Simulation summary

| crystal | space group | case | theory | remark | work function [eV] |
|---|---|---|---|---|---|
| Au1 Ca2 Ga1 (110) | P4/mmm, tetragonal | film 10.1 angstroms in thickness | mBEEF | doubtful | 3.03 |
| Ir1 Ni1 Se4 | C2/m, monoclinic | free-standing 2D crystal, layer count 2 | rev-vdW-DF2 | - | 5.46 |
| Ta6Ru5Rh | C2/m | (100) surface, 12.5 Å film | DFT-PBEsol | - | 4.58 |
| MgTi5 | P-6m2 | (11-20) surface, 8.8 Å film | r2SCAN+rVV10 | - | 3.44 |
| Al2 Au2 Zr1 (100) | P4/nmm, tetragonal | film 8.1 angstroms in thickness | DFT-r2SCAN | - | 4.56 |
| LaPdZnGa2 | I-4m2 | (100) surface, 8.7 Å film | DFT-HSE06 | - | 3.54 |
| Cu5 Ru1 (100) | C2/m, monoclinic | film 11.5 angstroms in thickness | r2SCAN+SOC | - | 4.77 |
| Mg2 Sc1 Y3 | - | film with its surfaces parallel to the (101) planes, thickness ≈ 14 Å, indexed as {301} in the underlying tetragonal cell | DFT-HSE06 | - | 3.26 |
| Ag1 Al1 Au2 (110) | P4/mmm, tetragonal | film 8.7 angstroms in thickness | DFT-HSE06 | - | 4.57 |
| Al1 Ba1 Mg1 Pd1 (11-20) | R3m, rhombohedral | film 6.7 angstroms in thickness | HSE12s | - | 2.92 |
| La3Co | Pnma | (001) surface, 16.2 Å film | vdW-DF2 | - | 3.06 |
| Co1 Ge1 Mg1 Ru1 (110) | F-43m, cubic | film 18.8 angstroms in thickness | DFT-PBEsol | - | 4.30 |
| Pb1 Se2 Sn1 (11-20) | R-3m, rhombohedral | film 10.6 angstroms in thickness | optB88-vdW | doubtful | 4.32 |
| YbAl2Si2 | P-3m1 | (11-20) surface, 8.3 Å film | DFT-r2SCAN | - | 3.73 |
| Ni1 P1 Rh1 (100) | P4/nmm, tetragonal | film 5.2 angstroms in thickness | r2SCAN+rVV10 | - | 5.05 |
| Ga3 Ir2 Pd1 (101) | P4/mmm, tetragonal | film 8.4 angstroms in thickness | DFT-PBEsol | - | 4.46 |